Computed values

an O vacancy near the interface of Si4O5N2 on Si(001) (1.9 Å into the amorphous Si4O5N2 from interface 1, total charge 0, reaction: Si-Si + HF → Si-F + H-Si) was studied in HISS (remark: one path at one site in one model; not checked against measurements), where its forward barrier equals 0.80 eV, its reverse barrier equals 2.45 eV and its reaction energy (final less initial state) equals -1.65 eV.
Within RPBE, a near-interface As dangling bond backed by Al, Ga and In (one each) in an Al$_2$O$_3$ on As-terminated In$_{0.5}$Ga$_{0.5}$As(001) stack (1.1 Å into the In0.5Ga0.5As from interface 1, the upper As-terminated (001) face of In0.5Ga0.5As against Al2O3, total charge 0, reaction: As-H + H2O → As-OH + H2) (remark: one path at one site in one model; an end point may not be fully relaxed; may include a change elsewhere in the stack; more than one step, with one saddle converged; not checked against measurements) is found to have a forward barrier of 1.47 eV.
A Si dangling bond (backed by three Si, a centre of the Pb family) near the interface of Si(110)/SiO$_2$/HfO$_2$ system (0.8 Å into the Si from interface 4, the lower (110) face of Si against SiO2, total charge 0, reaction: Si• + H2 → Si-H + H) was studied in r2SCAN+rVV10 (remark: one path at one site in one model; the released atom ends up bonded, not free; the same calculation in HSE06 missed its lab check), where its forward barrier equals 0.55 eV, its reverse barrier equals 0.56 eV and its reaction energy (final less initial state) equals -0.02 eV.
near-interface V_O, monoclinic HfO$_2$(001) on amorphous SiO$_2$ (6.0 Å into the amorphous SiO2 from interface 1, total charge 0, reaction: Si-Si + HF → Si-F + H-Si) was studied in hybrid DFT (HSE06) (remark: one path at one site in one model; not checked against measurements), where its forward barrier equals 1.91 eV, its reverse barrier equals 2.84 eV and its reaction energy (final less initial state) equals -0.93 eV.
Within HISS, a near-interface Al-O bond (regular, non-defective) in the Al$_2$O$_3$/Si(001) stack (1.8 Å into the amorphous Al2O3 from interface 1, the upper (001) face of Si against Al2O3, total charge 0, reaction: Al-O + H2 → Al-H + H-O) (remark: one path at one site in one model; not checked against measurements) is found to have a forward barrier of 1.37 eV, a reverse barrier of 0.57 eV and a reaction energy (final less initial state) of 0.81 eV.
a dangling bond on an As atom bonded to two Ga and one As, near the interface of Al$_2$O$_3$ deposited on the As-terminated GaAs(001) surface (1.6 Å into the GaAs from interface 2, the lower As-terminated (001) face of GaAs against Al2O3, total charge 0, reaction: As-H + H2O → As-OH + H2) was studied in hybrid DFT (HSE06) (remark: one path at one site in one model; a route with other bond changes is lower; an end point may not be fully relaxed; more than one step, with one saddle converged; the path dips below its start; a lower spin state wasn't relaxed; not checked against measurements), where its forward barrier equals 2.62 eV.
an O vacancy near the interface of orthorhombic Hf0.5Zr0.5O2(100) on amorphous Al2O3 (5.9 Å into the orthorhombic Hf0.5Zr0.5O2 from interface 1, total charge +1, reaction: H in the O vacancy → the vacancy + H on a nearby anion) was studied in hybrid DFT (HSE06) (remark: one path at one site in one model; not checked against measurements), where its forward barrier equals 2.84 eV, its reverse barrier equals 0.06 eV and its reaction energy (final less initial state) equals 2.77 eV.
Within hybrid DFT (HSE06), a Si dangling bond (backed by three Si) near the interface of HfO2 on Si(001) (0.6 Å into the Si from interface 1, the upper (001) face of Si against HfO2, total charge -1, reaction: Si-H + H in a bond of the channel → bare Si + H2) (remark: one path at one site in one model; this method missed its lab check) is found to have a forward barrier of 0.87 eV.
a Ge dangling bond (backed by three Ge) near the interface of Al2O3 on Ge(001) (0.6 Å into the Ge from interface 2, the lower (001) face of Ge against Al2O3, total charge 0, reaction: Ge-H → bare Ge + H in a nearby bond) was studied in HISS (remark: one path at one site in one model; not checked against measurements), where its forward barrier equals 2.37 eV, its reverse barrier equals 0.85 eV and its reaction energy (final less initial state) equals 1.52 eV.
Within hybrid DFT (HSE06), a dangling bond of Si3≡Si• type near the Si(001)/SiO$_2$ interface (model 3) (0.8 Å into the Si from interface 2, total charge 0, reaction: Si• + H2O → Si-OH + H) (remark: one path at one site in one model; the bonds that change differ from those named; the released atom ends up bonded, not free; the reactants have a lower arrangement; not checked against measurements) is found to have a forward barrier of 0.97 eV.
Ge dangling bond back-bonded to two Ge and one O near the HfO$_2$/Ge(001) interface (0.4 Å into the Ge from interface 2, the lower (001) face of Ge against HfO2, total charge 0, reaction: Ge-H + H′2 → Ge-H′ + HH′) was studied in RPBE (remark: one path at one site in one model; an end point may not be fully relaxed; more than one step, with one saddle converged; the path dips below its start; not checked against measurements), where its forward barrier equals 0.51 eV.
Within r2SCAN+rVV10, a near-interface Ga dangling bond with three N back-bonds at Al$_2$O$_3$/Al$_{0.25}$Ga$_{0.75}$N(0001) (0.9 Å into the Al0.25Ga0.75N from interface 1, the Ga face, (0001), of Al0.25Ga0.75N against Al2O3, total charge 0, reaction: among the atoms of Ga-F + H2O, a step that breaks Ga-F, O-Al, Al-F and O-H and forms O-H, Al-O and Al-F) (remark: one path at one site in one model; a more direct path may be much lower; the reactants have a lower arrangement; not checked against measurements) is found to have a forward barrier of 0.87 eV.